scalar-relativistic MP2 predicts that an isolated pair of neutral O and Ge atoms (lowest electronic state found, classical scattering by the repulsive part of the potential, by centre-of-mass energy) (remark: not checked against measurements) has a diffusion cross section at 100 eV of 2.40 Å², a diffusion cross section at 300 eV of 1.40 Å², a diffusion cross section at 1000 eV of 0.658 Å² and a diffusion cross section at 3000 eV of 0.296 Å².
r²SCAN+rVV10 gives HfO2 in the tetragonal P42/nmc structure with Zn replacing 9.38% of the cations, charge-balanced by vacancies on 4.69% of the O sites (stress-free, one quasi-random Hf29Zn3O61 cell) (remark: this method missed its lab check; the tetragonal cell is distorted, and is tetragonal only on average) a ΔE relative to the polar Pca2_1 phase of -31.2 meV per formula unit.
r²SCAN+rVV10 on r²SCAN geometries predicts that the recoil ejection of Si(CH3)2 from the surface of amorphous SiO2 with 4.1 Si-CH3 per nm² (kick along the outward normal to the group Si(CH3)2 as a whole, which has 2 Si-O bonds to the surface and whose Si lies 2.64 Å below the highest atom, 1.45 nm² cell at 0 K) (remark: not checked against measurements; a learned potential made the glass) has an unrelaxed removal energy of neutral Si(CH3)2 (all atoms fixed) of 11.48 eV.
DFT-r2SCAN gives an In atom (bonded to 5 O; 2.69 Å from the defect) at interstitial H (charge +1; as a hydroxyl; nearest metals Zn at 2.2 Å, Ga at 2.4 Å, Zn at 2.6 Å, Zn at 2.7 Å and In at 2.7 Å) in InGaZnO4 quenched into the amorphous state at 270 K ps⁻¹ (remark: such values missed their lab check, which had only other elements; a learned potential made the glass) a C_Q(¹¹⁵In) of 317 MHz and an asymmetry η_Q of the quadrupole coupling tensor of 0.59.
DFT-HSE06 predicts that In on Si's site next to interstitial C in diamond cubic Si [Fd-3m] (in its lowest form at each charge) has a formation energy change ΔE_form of the defect in charge state 0 for a -1.5% hydrostatic change in cell volume of 178 meV, a formation energy change ΔE_form of the defect in charge state 0 for a +1.5% hydrostatic change in cell volume of -175 meV, an E_f(ε) − E_f(0) for charge state q = 0, biaxial strain ε = -2% in the (001) plane, most favorable orientation of -25 meV, an E_f(ε) − E_f(0) for charge state q = 0, biaxial strain ε = +2% in the (001) plane, most favorable orientation of -455 meV, a change in defect formation energy at -1% strain under uniaxial stress along [110] for charge state 0, most favorable orientation of -67 meV and a change in defect formation energy at +1% strain under uniaxial stress along [110] for charge state 0, most favorable orientation of -147 meV.
r²SCAN-D4//PBE0-D3(BJ) predicts that the gas-phase reaction GeMe3(OiPr) → GeHMe3 + Me2CO (remark: not checked against measurements) has a ΔH_rxn at 298 K of 88.5 kJ/mol.
ωB97X-D3(BJ) predicts that gaseous CF3CH=CF2⁺ (doublet, cation of: 1,1,3,3,3-pentafluoropropene) has a zero-point energy of 1.143 eV.
RPBE//rev-vdW-DF2 predicts that CH3C(C)CHCCH2 on Ru(0001) (remark: the same calculation in rev-vdW-DF2 missed its lab check) has a formation energy referenced to gas-phase CH4 and H2 of 6.57 eV.
DFT-HSE06 predicts that Sc incorporated on the Hf sublattice in monoclinic hafnium oxide (charge 0, spin 1/2, about C1 symmetry, nucleus: O with 2 Hf at 2.02 to 2.03 Å and 1 Sc at 2.14 Å, 2.75 Å from the atom with the most spin) (remark: a lower, rearranged state exists) has a p-projected spin magnetization within the atom's PAW sphere of 0.026 electrons.
RPBE gives AuAl2 [Fm-3m] (fluorite-type structure, in tension along [100], other stresses relaxed) (remark: past the first instability in r2SCAN) a Cauchy stress at 32.5% tensile strain of 15.6 GPa, a Cauchy stress at 35% tensile strain of 15.7 GPa, a Cauchy stress at 37.5% tensile strain of 15.6 GPa, a Cauchy stress at 40% tensile strain of 15.4 GPa and a Cauchy stress at 42.5% tensile strain of 14.9 GPa.
harmonic transition-state theory on optB88-vdW//rev-vdW-DF2 predicts that the elementary step SiI3N(C(CH3)(NCH3))(CH3)* → SiI3* + Me-amd* on the silicon-terminated (111) surface of NiSi2 (Me-amd: N,N'-dimethylacetamidinate) (remark: the same calculation in rev-vdW-DF2 missed its lab check on barriers; a lower, chelated state may have been missed; only an estimate, as no saddle converged) has a log10 of the rate constant of the forward reaction in s⁻¹ at 200 °C of 13.0, a log10 of the rate constant of the forward reaction in s⁻¹ at 300 °C of 13.1 and a log10 of the rate constant of the forward reaction in s⁻¹ at 400 °C of 13.1.
HSE06-D3(BJ)//r²SCAN+rVV10 with a ωB97M-V cluster correction gives the reaction SnH4(g) + H* → SnH3* + H2(g) (exchange with a surface group; the two bonds swap partners) at a surface Ge atom on H-terminated Ge(111) (1.25 nm² cell) (remark: not checked against measurements; other bonds change too; the product isn't quite the equation's) an E_b,rev referenced to the adsorbed products of 1.66 eV.
RPBE gives a single Al vacancy on Al3Hf(101) (D0_22 phase, Al termination) (ideal cut, lowest-energy termination) (remark: not checked against measurements) an E_f,eff (300 °C, stoichiometric bulk reference) of 0.15 eV.
DFT-PBEsol gives Ir on Co's site in hcp Co [P63/mmc] (remark: the same calculation in RPBE missed its lab check) a lowest principal value of the force dipole tensor (positive when it dilates the crystal) of 6.8 eV, a second-largest principal component of the elastic dipole tensor (positive if the defect expands the lattice) of 7.4 eV and a maximum eigenvalue of the elastic dipole tensor P_ij (positive = expansive) of 7.4 eV.
HSE06 on r²SCAN+rVV10 geometries predicts that non-polar orthorhombic (Pbcn) HfO2 with Ta on 3.12% of the cation sites and N on 1.56% of the anion sites (stress-free, one quasi-random Hf31TaO63N cell) (remark: not checked against measurements) has an E_HOMO − E_HOMO(polar Pca2_1 phase), anion-aligned of -0.02 eV and a conduction-band offset relative to the polar Pca21 phase (anion-aligned) of 0.22 eV.
PBEsol (partly with r²SCAN force constants) + T-matrix and Boltzmann transport predicts that Ag incorporated on the Al sublattice in α-alumina [No. 167] (charge -2, Ag relaxed off the site, no free-carrier scattering, 1e20 defects/cm³) (remark: the same calculation in r2SCAN missed its lab check on dopants that give free carriers; the defect's scattering is probably a little low) has a mean inverse phonon lifetime at 2 THz from defect-induced force-constant changes alone of 1.3 ns⁻¹, a mean inverse phonon lifetime at 3 THz from defect-induced force-constant changes alone of 6.9 ns⁻¹, a mean inverse phonon lifetime at 4 THz from defect-induced force-constant changes alone of 38 ns⁻¹, a mean inverse phonon lifetime at 6 THz from defect-induced force-constant changes alone of 170 ns⁻¹, a mean inverse phonon lifetime at 8 THz from defect-induced force-constant changes alone of 180 ns⁻¹ and a mean inverse phonon lifetime at 12 THz from defect-induced force-constant changes alone of 210 ns⁻¹.
r²SCAN+rVV10 gives an unsupported (111) nanosheet comprising 5 cationic layers of c-ZrO2 (Fm-3m) (with 2 H2O taken up on each face per 45 Å² cell) (remark: not checked against measurements; the film left that phase as it relaxed, and what it became depends on the search; sensitive to the arrangement of H) an average bond length of OH bonded to 3 cations on the surface with the higher vacuum level of 2.34 angstrom and an average Bader charge of OH bonded to 3 cations on the surface with the higher vacuum level of -0.70 e.
ωB97X-D3(BJ) predicts that gaseous Ti(OtBu) (name: (tert-butoxo)titanium) (remark: a ground state's spin is unsure) has a zero-point energy of 3.426 eV.
a mean-field microkinetic model on optB88-vdW//rev-vdW-DF2 (worse than guessing on published processes) gives Mo deposition on the Mo(321) surface by thermal ALD with MoH2Cp2/O3/H2 cycles (doses: 10 Pa for 2 s then 100 Pa for 10 s then 100 Pa for 10 s, with 5 s purges) (remark: this model missed its lab check; every site acts as a step edge in the model; the precursor already loosens a ligand as it lands; the model has no sink for the precursor's carbon, so any that stays limits growth; saturation is unsure, as dense layers rebuild the surface; self-limited growth) a net growth per cycle (GPC) of Mo at 300 °C of 2.1 atoms/nm² and a net growth per cycle (GPC) of Mo at 400 °C of 1.9 atoms/nm².
a collision-limit estimate on CCSD(T)//PBE0-D3(BJ) predicts that the gas-phase reaction Ti(C5Me5)Cl3 → Ti(C5Me5)Cl2 + Cl (remark: not checked against measurements) has a log₁₀ of the upper-bound high-pressure-limit rate coefficient in s⁻¹ at 200 °C of -23.9, a log₁₀ of the upper-bound high-pressure-limit rate coefficient in s⁻¹ at 300 °C of -16.7 and a log₁₀ of the upper-bound high-pressure-limit rate coefficient in s⁻¹ at 400 °C of -11.7.
r²SCAN+rVV10//rev-vdW-DF2 gives the surface reaction CH2F2_ads → CHF2_ads + H_ads on single-crystal Rh(111) (remark: not checked against measurements; the slab's lower magnetic state isn't used) a ΔE_r (each adsorbed species calculated separately) of -0.40 eV.
r²SCAN+rVV10 predicts that W(CO)6/TiN(100), clean surface (coverage 0.86 per nm², intact) has a shortest O(adsorbate)-Ti(surface) bond length of 2.10 angstrom, a shortest C(adsorbate)-Ti(surface) bond length of 2.13 angstrom, a largest-magnitude change in W-C bond length on adsorption (signed) of 0.182 angstrom and a largest-magnitude change in C-O bond length on adsorption (signed) of 0.096 angstrom.
PBE0-D3(BJ)//ωB97X-D3(BJ) gives the gas-phase ion-pair formation e⁻ + GaCl2(NEt2) → GaCl(NEt2)⁺ + Cl⁻ + e⁻ (remark: not checked against measurements) a thermodynamic threshold (T = 0 K) of 7.46 eV.
r²SCAN+rVV10 predicts that Hf0.5Zr0.5O2 in the tetragonal P42/nmc structure with Cr replacing 6.25% of the cations, charge-balanced by vacancies on 1.56% of the O sites (stress-free, one quasi-random Hf15Zr15Cr2O63 cell) (remark: not checked against measurements; the tetragonal cell is distorted, and is tetragonal only on average) has a K_VRH of 176 GPa and a Hill shear modulus, G_H of 54 GPa.
r²SCAN + T-matrix and Boltzmann transport predicts that O incorporated on the P sublattice in zinc-blende gallium phosphide (charge +1, no free-carrier scattering, 1e20 defects/cm³) (remark: this method missed its lab check on dopants that give free carriers) has a lattice thermal conductivity at 300 K with defect scattering from the mass difference only of 99.6 W/m·K.
r²SCAN with half a core hole gives an O atom (neighbours Zn at 1.89 Å (which has 4 O), Zn at 1.91 Å (4 O), Zn at 2.07 Å (3 O), In at 2.21 Å (7 O); 2.88 Å from the defect) at an O vacancy (charge 0; the missing O was bonded to 1 In and 3 Zn; nearest metals In at 1.5 Å, Zn at 1.5 Å, Zn at 2.4 Å, Zn at 2.9 Å and In at 3.5 Å) in amorphous phase of In-Ga-Zn-O with 5:1:6 cation stoichiometry (1 eV broadening, energy scale calibrated to ZnO's measured peak) (remark: not checked against measurements; a learned potential made the glass; it may ionize in a larger cell) a X-ray absorption cross-section σ at O K-edge peak 1 of 4 of 0.99 Mb, an O K-edge XAS peak cross-section (peak 2 of 4) of 1.00 Mb, an O K-edge absorption cross section at the 3rd of 4 peaks of 0.86 Mb and a cross section at the 4th of 4 maxima in the O K-edge XANES of 0.50 Mb.
CCSD(T)//PBE0-D3(BJ) gives the gas-phase reaction P(vinyl)3 → PH(vinyl)2 + C2H2 (remark: not checked against measurements) a ΔH^‡(298 K), single step of 292.0 kJ/mol.
scalar-relativistic PBE0 predicts that the isolated neutral Pd–Pb diatomic system (lowest electronic state found, head-on collision, by centre-of-mass energy) (remark: not checked against measurements; lacks spin-orbit coupling, which matters here) has an internuclear separation at closest approach for E = 1 eV of 1.997 angstrom, an internuclear separation at closest approach for E = 3 eV of 1.911 angstrom, an internuclear separation at closest approach for E = 10 eV of 1.746 angstrom, an internuclear separation at closest approach for E = 30 eV of 1.537 angstrom and an internuclear separation at closest approach for E = 100 eV of 1.268 angstrom.
transition-state theory with Eckart tunneling on PBE0-D3(BJ)//ωB97X-D3(BJ) gives the ligand redistribution Pt(CH2CHCH2)2(g) + Al(CH3)3(g) → Pt(CH2CHCH2)(CH3)(g) + Al(CH2CHCH2)(CH3)2(g) (remark: not checked against measurements; in ωB97M-V at 300 °C it's limited by the products' separation, so only an upper bound) a decadic logarithm of the reaction rate constant in cm³ per molecule per second at 100 °C in the high-pressure limit of -23.7, a decadic logarithm of the reaction rate constant in cm³ per molecule per second at 200 °C in the high-pressure limit of -20.2, a decadic logarithm of the reaction rate constant in cm³ per molecule per second at 300 °C in the high-pressure limit of -18.1 and a decadic logarithm of the reaction rate constant in cm³ per molecule per second at 400 °C in the high-pressure limit of -17.1.
harmonic transition-state theory on RPBE//rev-vdW-DF2 predicts that the decomposition of C2H4* to CH2CH* + H* over Al/Ni-terminated NiAl(110) in the presence of coadsorbed Al(CH3) (6.4 nm⁻²) (0.94 nm² cell) (remark: the layer rearranges into a higher form than its reference, and a lower one may exist; only an estimate, as no saddle converged) has a log10 of the rate constant of the forward reaction in s⁻¹ at 200 °C of -12.7, a log10 of the rate constant of the forward reaction in s⁻¹ at 300 °C of -8.6, a log10 of the rate constant of the forward reaction in s⁻¹ at 400 °C of -5.8, a lg(k_rev/s⁻¹) at 300 °C, site-normalised, unit coverages of 8.7 and a log10 of the probability of reaction per impinging gas molecule at 300 °C, provided the layer does not block it of -23.4.
RPBE ΔSCF on r²SCAN+rVV10 geometries predicts that a C atom (bonded to 3 H and N; one of 4 alike) of gaseous bis(1-dimethylamino-2-propoxo)nickel (Ni(dmap)2) (isolated molecule) (remark: its lab check passed, but lacked some of these elements) has a C 1s CEBE (vs. vacuum, calibrated to one measured line) of 290.94 eV and a C 1s BE shift from C with 4 bonded H neighbors in CH4 vapor of 0.10 eV.
DFT-HSE06 gives Mn incorporated on the La sublattice in hexagonal lanthanum oxide (net spin 2 μB at charge +4 and 1 μB at charge +3) (remark: the spin is unsure; may be a broken-symmetry spin state; the host itself traps this carrier about as well) a charge-state transition level (+3/+4) referenced to the VBM of 0.39 eV and a charge-state transition level (+3/+4) under the CBM of 4.84 eV.